r2SCAN+rVV10 gives TaP(001) (I4₁md) on Ga₂O₃(011̄2) (R3̄c) (remark: this method failed a lab check: work of separation) a work of interfacial separation of 1.95 J m⁻².
r2SCAN meta-GGA gives La₄Mg [I4/mmm] a V_zz(Mg) of -0.30 ×10²¹ V/m², an unsigned quadrupole coupling constant (QCC) of Mg of 1.42 MHz and a position of the highest-frequency peak in the magnesium NQR spectrum of 0.427 MHz.
r2SCAN+rVV10 predicts that BaAu2SnSe4 [C2221] has a V_zz(Au) of -41.2 ×10²¹ V/m² and an asymmetry parameter of the electric field gradient at Au of 0.20.
r2SCAN+rVV10 with HSE06 band edges gives a vertical ZrNI/Bi₂Te₂Se heterostructure of monolayers (remark: this method failed a lab check: barrier for holes) a VBO (bottom layer relative to the top layer) of -0.188 eV.
r2SCAN+rVV10 shifted to the HSE06 gap gives C₃₀H₁₄F₁₀ [P1̄] a refractive index at a wavelength of 589 nm of 3.22.
r2SCAN meta-GGA predicts that RbK₃Os₂O₆ [P3̄] has a V_zz(Os) of 6.56 ×10²¹ V/m² and an asymmetry parameter of the electric field gradient at Os of 0.00.
G₀W₀@r2SCAN predicts that K2CuGa3Se6 [C2/c] (on the r2SCAN+rVV10 structure) has a theoretical band gap of 2.7 eV.
r2SCAN with HSE06 band edges predicts that interstitial Ti in ZrTiO4 [P2/c] (in the growth that favours it most) (remark: further charges may be stable) has a defect formation energy E^f for a mid-gap Fermi level of -1.68 eV.
r2SCAN meta-GGA predicts that gold-197 Mössbauer spectra of Sc₂AuGa₂ [P4/mbm] has a QS(Au) of 0.67 mm/s, a V_zz(Au) of 6.34 ×10²¹ V/m² and an asymmetry parameter of the electric field gradient at Au of 0.00.
r2SCAN meta-GGA gives the 197Au Mössbauer spectrum of Sr2Au2Zn3 [C2/m] a QS(Au) of 2.29 mm/s, a V_zz(Au) of 21.3 ×10²¹ V/m² and an asymmetry parameter of the electric field gradient at Au of 0.29.
r2SCAN+rVV10 with HSE06 band edges predicts that Gd(Ca) in SrCa₂BiN [P4/mmm] (remark: further charges may be stable; 4f levels left out) has a (+/0) thermodynamic transition level above the valence band edge of 0.82 eV and a (+/0) thermodynamic transition level below the conduction band edge of 0.01 eV.
r2SCAN shifted to the HSE06 gap gives K₃In₃OsO₈ [R3̄m] a theoretical optical absorption onset relative to E_g of 0.13 eV and an E_onset (direct absorption, α = 10/μm) of 4.10 eV.
r2SCAN+SOC predicts that CB electrons in monoclinic Y₂MoO₆ (remark: The electrons are so heavy that they may hop rather than move in bands, which the calculation assumes) has a (PF/τ)_max (600 K) of 5.6 ×10¹⁰ W/(m K² s) and a (PF/τ)_max (900 K) of 5.6 ×10¹⁰ W/(m K² s).
r2SCAN+SOC predicts that BaSrVF₆ [P3̄1c] has a magnetic anisotropy constant K of 0.0054 MJ/m³ and an E_MAE of 0.0055 meV per magnetic atom.
r2SCAN meta-GGA predicts that FeB-type lanthanum monosilicide has a partial DOS of La 5d states at E_F per eV and La atom of 0.96, a partial DOS of La 4f states at E_F per eV and La atom of 0.081 and a partial DOS of Si 3p states at E_F per eV and Si atom of 0.20.
r2SCAN meta-GGA predicts that iridium-193 Mössbauer spectra of Sr₂Ir₃Ge [R3̄m] has a QS(Ir) of -2.92 mm/s, a V_zz(Ir) of -18.8 ×10²¹ V/m² and an asymmetry parameter of the electric field gradient at Ir of 0.20.
r2SCAN meta-GGA predicts that SrRh₂(P₂O₇)₂ [P1̄] has a root-mean-square displacement of phosphorus atoms along a at 298 K of 0.064 Å, a r.m.s. amplitude of vibration of phosphorus parallel to the b axis at 298 K of 0.064 Å, an rms displacement of P along c at 298 K of 0.069 Å, a root-mean-square displacement of oxygen atoms along a at 298 K of 0.093 Å, a r.m.s. amplitude of vibration of oxygen parallel to the b axis at 298 K of 0.093 Å and an rms displacement of O along c at 298 K of 0.088 Å.
r2SCAN+U gives MgNiAu₂O₆ [C2/c] a V_zz(Au) of 5.08 ×10²¹ V/m², an asymmetry parameter of the electric field gradient at Au of 0.85, an unsigned quadrupole coupling constant (QCC) of Au of 67.2 MHz and a position of the highest-frequency peak in the gold NQR spectrum of 37.4 MHz.
r2SCAN with HSE06 band edges gives N(O) in Zn₂WO₄ [C2/c] (Wyckoff position 8f (0.15, 0.29, 0.68), at the chemical potential limit most favorable to the defect) a defect formation energy E^f for a mid-gap Fermi level of 0.46 eV.
r2SCAN+SOC predicts that NiRh₄IrGa₂ [P4/mmm] has a m_orb(Rh) for M ∥ c of 0.000 Bohr magnetons and a μ_orb of Rh (spins ∥ a) of 0.010 Bohr magnetons.
HSE06+SOC gives free holes in Cu₂MgSiSeS₃ [Cm] a Seebeck coefficient (1e+18 cm⁻³ doping, 300 K) of 553 μV/K, a Seebeck coefficient (1e+19 cm⁻³ doping, 300 K) of 359 μV/K, a Seebeck coefficient (1e+20 cm⁻³ doping, 300 K) of 198 μV/K and a Seebeck coefficient (1e+21 cm⁻³ doping, 300 K) of 103 μV/K.
r2SCAN+SOC predicts that YFeGa2 [Cmmm] has a μ_orb of Y (spins ∥ a) of -0.004 Bohr magnetons, a m_orb(Y) for M ∥ c of -0.004 Bohr magnetons and a m_orb(Fe) for M ∥ c of 0.066 Bohr magnetons.
r2SCAN meta-GGA predicts that BaPt(PO4)2 [C2/m] has a Ba RMS displacement per axis at 0 K of 0.041 Å, a Pt RMS displacement per axis at 0 K of 0.026 Å, a P RMS displacement per axis at 0 K of 0.039 Å and an O RMS displacement per axis at 0 K of 0.058 Å.
r2SCAN+SOC gives Ni₂RuIr₂ [Immm] a μ_orb of Ni (spins ∥ a) of 0.019 Bohr magnetons, a μ_orb of Ru (spins ∥ a) of -0.018 Bohr magnetons, a μ_orb of Ir (spins ∥ a) of 0.027 Bohr magnetons, a μ_orb of Ni (spins ∥ b) of 0.028 Bohr magnetons and a μ_orb of Ir (spins ∥ b) of 0.044 Bohr magnetons.